DFT results

We ran DFT (r2SCAN) on CaY2InO in P4/mmm and found that its nearest neighbours (Ca–O) is 2.39 Å, its nearest neighbours (Y–O) is 2.39 Å and its nearest neighbours (Ca–In) is 3.39 Å.

We ran DFT (r2SCAN) on TlHfTaO6 in P4_2nm and found that its nearest neighbours (Ta–O) is 1.98 Å, its nearest neighbours (Hf–O) is 2.07 Å and its nearest neighbours (Tl–O) is 2.20 Å.